Simulation summary

With DFT-PBEsol, we obtain for K3MnO4 (I-42m) an atomic volume of 18.0 Å³ per atom.